First-principles data

| compound | symmetry | system | functional | remark | result |
|---|---|---|---|---|---|
| reaction Rh(CH2CHCH2)(CO)2(g) + SiH3N(CH3)2(g) → Rh(N(CH3)2)(CO)2(g) + SiH3CH2CHCH2(g) (ligand exchange) | - | - | r2SCAN-D4//ωB97X-D3(BJ) | not checked against measurements | reaction enthalpy at 298 K 127.4 kJ/mol |
| Al adatom on Al-terminated Cmmm Al2Ti(001) | - | unreconstructed face with the lowest-energy terminating layer, indexed with a < b | PBEsol + transition-state theory with r2SCAN vibrations | the same calculation in r2SCAN missed its lab check on pure metals' adatoms; this ideal face wouldn't be stable in equilibrium | log10 of the defect's own diffusion coefficient in cm²/s at 300 °C (across [100]) -9.5 |
| β-Ga2O3 | C2/m | H–vacancy complex (H(i)–v(O)), charge +1, on the O site with 3 Ga at 1.84 to 1.94 Å, atom: Ga with 5 O at 1.90 to 2.02 Å, 2.1 Å from the defect | r2SCAN | the H fills the vacancy | Bader charge of Ga (ground state) 1.94 e; change in the Bader charge of Ga (from the perfect crystal) -0.06 e |
| dissociative (e,2e) reaction of gas-phase NH2I leading to neutral NHI and the H⁺ ion | - | - | B2GP-PLYP-D3(BJ)//ωB97X-D3(BJ) | not checked against measurements | thermochemical threshold energy at 0 K 17.55 eV |